r²SCAN+D3(BJ)-ATM gives monoclinic ordered SrHf0.5Zr0.5O3 (space group #8) an electron effective mass of 0.49 m_0.
DFT-LDA predicts that tetragonal Cl4H2KTl (space group #97) has an electron effective mass of 0.51 m_0.
DFT-LDA gives tetragonal CsLiMgTe2 (space group #119) an electron effective mass of 0.20 m_0.
r²SCAN predicts that monoclinic AuCaO2 (space group #12) has an electron effective mass of 0.40 m_0.